First-principles data

rhombohedral PtSe2 [R-3m] by HSE06 => calculated lowest direct band-gap energy E_dir 1.185 eV